DFT results

Compound & Case & Method & Zero-point energy [eV] \\
\hline
gaseous IrCp(C2Me2)(CO)⁻ & doublet, rearranged, anion of: (2-butyne)(carbonyl)(cyclopentadienyl)iridium & ωB97X-D3(BJ) & 4.797 \\
gaseous AlHFCl⁺ & doublet, cation of: chlorofluorohydridoaluminium & ωB97X-D3(BJ) & 0.228 \\